HfTi2Au9 (P-3m1); MACE-MPA-0 (machine-learned potential); polycrystalline shear wave velocity: 1.200 km s⁻¹; Debye temperature (elastic): 154.6 K
SrCa3Au2Sb2 (P-4m2, tetragonal); SOGGA; polycrystalline shear wave velocity: 2.067 km s⁻¹; Debye temperature (elastic): 230.6 K
Zn4SeS2Te (Cm, monoclinic); PET-MAD-S 1.6 (machine-learned potential); polycrystalline shear wave velocity: 2.444 km s⁻¹; Debye temperature (elastic): 287.5 K
Li2YSbTe2Se2 (P2/m, monoclinic); GGA-PBEsol; polycrystalline shear wave velocity: 2.095 km s⁻¹; Debye temperature (elastic): 236.1 K
Cs2Be2Br3Cl3 (P1); GGA-PBEsol; polycrystalline shear wave velocity: 1.093 km s⁻¹; Debye temperature (elastic): 115.8 K
LaYNi8Ge2 (Immm, orthorhombic); MACE-MPA-0 (machine-learned potential); polycrystalline shear wave velocity: 2.761 km s⁻¹; Debye temperature (elastic): 377.3 K
Pb2Cd2SSe3 (Pm, monoclinic); GGA-PBEsol; polycrystalline shear wave velocity: 1.798 km s⁻¹; Debye temperature (elastic): 206.5 K
GdGeO (C2/m, monoclinic); GGA-PBEsol; polycrystalline shear wave velocity: 2.870 km s⁻¹; Debye temperature (elastic): 362.6 K
Mg2Cd4Se3STe2 (P1, triclinic); PET-OMAD-S (machine-learned potential); polycrystalline shear wave velocity: 1.658 km s⁻¹; Debye temperature (elastic): 181.3 K
CsMg2GaSe4 (I-42m, tetragonal); HSE; polycrystalline shear wave velocity: 1.838 km s⁻¹; Debye temperature (elastic): 199.9 K
LiC2S2 (C2/m, monoclinic); GGA-PBEsol; polycrystalline shear wave velocity: 1.968 km s⁻¹; Debye temperature (elastic): 251.1 K
SnPbYI7 (Cm); GGA-PBEsol; polycrystalline shear wave velocity: 1.206 km s⁻¹; Debye temperature (elastic): 116.3 K
Li2Ga2Se3S (C2); SevenNet-0 (machine-learned potential); polycrystalline shear wave velocity: 2.059 km s⁻¹; Debye temperature (elastic): 239.7 K
InGaN2 (P-4m2, tetragonal); r²SCAN; polycrystalline shear wave velocity: 3.400 km s⁻¹; Debye temperature (elastic): 475.7 K
Nb6Mo3W (Amm2, orthorhombic); PET-OMAD-S (machine-learned potential); polycrystalline shear wave velocity: 2.303 km s⁻¹; Debye temperature (elastic): 303.0 K
CaSn3Se4 (Pm-3m); PET-OMAD-S (machine-learned potential); polycrystalline shear wave velocity: 2.061 km s⁻¹; Debye temperature (elastic): 231.0 K
YAl2GaN4 (Pm, monoclinic); GGA-PBEsol; polycrystalline shear wave velocity: 3.770 km s⁻¹; Debye temperature (elastic): 543.8 K
MgHg3Te4 (P-43m, cubic); r²SCAN; polycrystalline shear wave velocity: 1.429 km s⁻¹; Debye temperature (elastic): 146.0 K
Ba4RhAsCl2 (P2/m); GGA-PBEsol; polycrystalline shear wave velocity: 1.822 km s⁻¹; Debye temperature (elastic): 187.5 K
CdHg3Te3Se (Cm, monoclinic); PET-OMat-S (machine-learned potential); polycrystalline shear wave velocity: 1.425 km s⁻¹; Debye temperature (elastic): 145.2 K
AcAg2BSe3S (P1); SevenNet-0 (machine-learned potential); polycrystalline shear wave velocity: 1.611 km s⁻¹; Debye temperature (elastic): 190.3 K
V2BC (Amm2); GGA-PBEsol; polycrystalline shear wave velocity: 6.085 km s⁻¹; Debye temperature (elastic): 984.1 K
La3AsPSe (C2/c, monoclinic); SevenNet-0 (machine-learned potential); polycrystalline shear wave velocity: 2.196 km s⁻¹; Debye temperature (elastic): 239.3 K
Lu2CoNi3 (R-3m, rhombohedral); GGA-PBEsol; polycrystalline shear wave velocity: 2.288 km s⁻¹; Debye temperature (elastic): 316.6 K